Calculated properties

Within HSE06 hybrid DFT, a neutral vacancy on the Pb sublattice (site 2 of 2) in rhombohedral Br6 K1 Na1 Pb2 (R3) (30-site supercell, all Δμ = 0 relative to the elemental phases) (remark: doubtful: it includes the strain energy of another functional's geometry) is found to have a formation enthalpy of 4.04 eV. A neutral Mg-on-Pd antisite (site 2 of 3) in tetragonal Ca2 Mg1 Pd4 Sb3 (P-4m2) (30-site supercell, all Δμ = 0 relative to the elemental phases) was studied in DFT (PBEsol), where its formation enthalpy equals 0.30 eV. A neutral C interstitial in BaPt2InSn (P-1) (30-atom cell, from the pure elements) was studied in HSE06 hybrid DFT (remark: doubtful: it includes the strain energy of another functional's geometry), where its formation enthalpy equals 2.36 eV. Within r2SCAN+rVV10, a neutral Ir-on-Mn antisite in IrMnO4 (I41md) (24-atom cell, from the pure elements) is found to have a formation enthalpy of 3.59 eV. Within DFT-LDA, a neutral vacancy on the Al sublattice (next to 2 As and 2 P) in monoclinic Al3 As3 In2 P2 (Cm) (30-site supercell, all Δμ = 0 relative to the elemental phases) (remark: doubtful: it includes the strain energy of another functional's geometry) is found to have a formation enthalpy of 4.48 eV. Within r2SCAN meta-GGA, a neutral vacancy on the Au sublattice (site 2 of 4) in trigonal Ag1 Au4 Cu2 Sn5 (P3m1) (36-site supercell, all Δμ = 0 relative to the elemental phases) is found to have a formation enthalpy of 0.60 eV. A neutral P-on-In antisite (next to 1 N) in In4NP3 (Pmm2) (32-atom cell, from the pure elements) was studied in DFT-LDA (remark: doubtful: it includes the strain energy of another functional's geometry), where its formation enthalpy equals 1.46 eV. A neutral vacancy on the Cr sublattice (site 3 of 3) in trigonal C1 Cr1 Hf1 N1 (P3m1) (48-site supercell, all Δμ = 0 relative to the elemental phases) was studied in PET-OMat-S (machine-learned potential), where its formation enthalpy equals 3.10 eV. A neutral Sn vacancy (next to 6 Ni) in Ni3InSn5 (P6/mmm) (27-atom cell, from the pure elements) was studied in SOGGA11 (remark: doubtful: it includes the strain energy of another functional's geometry), where its formation enthalpy equals 2.47 eV. A neutral vacancy on the I sublattice (next to 3 Ge) in a sheet of Ge2 I6 Sr1 (27-site supercell, all Δμ = 0 relative to the elemental phases) was studied in HSE06 hybrid DFT (remark: doubtful: it includes the strain energy of another functional's geometry), where its formation enthalpy equals 2.37 eV. Within r2SCAN+rVV10, the neutral O interstitial in trigonal Cr1 Cs2 I6 Li1 (P-3m1) (30-site supercell, all Δμ = 0 relative to the elemental phases) (remark: doubtful: it includes the strain energy of another functional's geometry) is found to have a formation enthalpy of 1.82 eV. A neutral native Te interstitial in cubic Se1 Te3 Zn4 (P-43m) (32-site supercell, all Δμ = 0 relative to the elemental phases) was studied in r2SCAN meta-GGA, where its formation enthalpy equals 2.44 eV. Within DFT (PBEsol), a neutral vacancy on the N sublattice (next to 1 Ge and 3 Si) in rhombohedral Ge2 N8 Si3 Sn1 (R-3m) (28-site supercell, all Δμ = 0 relative to the elemental phases) is found to have a formation enthalpy of 3.57 eV. Within SOGGA11, a neutral vacancy on the S sublattice (site 6 of 8) in monoclinic Mo1 S8 W1 Zr2 (Pm) (24-site supercell, all Δμ = 0 relative to the elemental phases) (remark: doubtful: it includes the strain energy of another functional's geometry) is found to have a formation enthalpy of 1.31 eV. A neutral Nb-on-Ta antisite in rhombohedral Nb1 Ta6 (R-3) (35-atom simulation cell, Ta-rich chemical potentials) was studied in HSE06 hybrid DFT (remark: doubtful: it includes the strain energy of another functional's geometry), where its formation enthalpy equals 0.01 eV. Within optPBE-vdW, a neutral F interstitial in BaCoSe2O8 (R-3) (36-atom cell, from the pure elements) (remark: doubtful: it includes the strain energy of another functional's geometry) is found to have a formation enthalpy of -0.29 eV. A neutral Sr-on-La antisite (site 1 of 2) in monoclinic La3 Si4 Sr3 (C2) (30-site supercell, all Δμ = 0 relative to the elemental phases) was studied in MACE-MPA-0 (machine-learned potential), where its formation enthalpy equals 0.57 eV. Within MACE-MPA-0 (machine-learned potential), a neutral vacancy on the In sublattice (14-fold site) in monoclinic In8 Mg4 Sr1 (C2/m) (26-site supercell, all Δμ = 0 relative to the elemental phases) is found to have a formation enthalpy of 0.64 eV. A neutral vacancy on the Sr sublattice in tetragonal Ga1 Ge1 Pt2 Sr1 (P4/nmm) (30-site supercell, all Δμ = 0 relative to the elemental phases) was studied in PET-OMat-S (machine-learned potential), where its formation enthalpy equals 2.97 eV. A neutral vacancy on the Al sublattice (site 2 of 8) in monoclinic Al8 N7 P1 (Cm) (32-site supercell, all Δμ = 0 relative to the elemental phases) was studied in MACE-MPA-0+D3(BJ) (machine-learned potential), where its formation enthalpy equals 4.39 eV. Within DFT (PBEsol), a neutral vacancy on the Cu sublattice in tetragonal Ag2 Cu1 (P4/mmm) (24-atom simulation cell, Ag-rich chemical potentials) is found to have a formation enthalpy of 0.90 eV. Within MACE-MPA-0 (machine-learned potential), a neutral Ir-on-Ge antisite in orthorhombic Cu1 Ge1 Ir1 S4 (Imma) (28-site supercell, all Δμ = 0 relative to the elemental phases) is found to have a formation enthalpy of -0.25 eV. A neutral Si-on-As antisite in hexagonal As3 Mg1 Rh6 Si1 (P-6m2) (33-site supercell, all Δμ = 0 relative to the elemental phases) was studied in r2SCAN meta-GGA, where its formation enthalpy equals -0.60 eV. A neutral vacancy on the Hf sublattice (site 1 of 2) in monoclinic Ge1 Hf2 O8 Si1 (C2) (24-site supercell, all Δμ = 0 relative to the elemental phases) was studied in DFT (PBEsol) (remark: doubtful: it relaxed to a cell whose proportions differ from the given one's by over 8%), where its formation enthalpy equals 17.59 eV. A neutral vacancy on the O sublattice (site 2 of 4) in monoclinic As1 Nb1 O4 (Pc) (24-site supercell, all Δμ = 0 relative to the elemental phases) was studied in DFT-LDA (remark: doubtful: it includes the strain energy of another functional's geometry), where its formation enthalpy equals 4.96 eV. Within PET-OMat-S (machine-learned potential), the neutral S interstitial in hexagonal Ba1 Si2 (P6/mmm) (36-atom simulation cell, Ba-rich chemical potentials) is found to have a formation enthalpy of 0.86 eV. Within DFT (PBEsol), the neutral H interstitial in hexagonal Ba1 Co2 Ga9 (P6/mmm) (24-site supercell, all Δμ = 0 relative to the elemental phases) is found to have a formation enthalpy of 0.31 eV. A neutral vacancy on the Al sublattice (site 2 of 3) in orthorhombic Al5 In1 P6 (C222) (24-site supercell, all Δμ = 0 relative to the elemental phases) was studied in SevenNet-l3i5+D3(BJ) (machine-learned potential) (remark: doubtful: the cell, or its vacuum, may be too small for this result), where its formation enthalpy equals 3.72 eV. A neutral Zn vacancy in Ir3Zn (P-6m2) (36-atom cell, Ir-rich) was studied in DFT (PBEsol), where its formation enthalpy equals 1.49 eV. Within SevenNet-l3i5 (machine-learned potential), a neutral In vacancy in YPd9In2 (P4/mmm) (24-atom cell, from the pure elements) is found to have a formation enthalpy of 2.92 eV. Within r2SCAN+rVV10, a neutral Ga-on-In antisite (site 2 of 5) in monoclinic As8 Ga3 In5 (Pm) (32-site supercell, all Δμ = 0 relative to the elemental phases) is found to have a formation enthalpy of -0.08 eV. Within PET-MAD-S 1.6 (machine-learned potential), a neutral Y vacancy in Y2Pd4GaSn3 (P-4m2) (30-atom cell, from the pure elements) is found to have a formation enthalpy of 3.58 eV.